We ran DFT-PBEsol on As₃Fe₁₀Mg₂P (space group C2) and found that its mean first-shell distance ⟨R⟩ for the Fe site is 2.492 Å.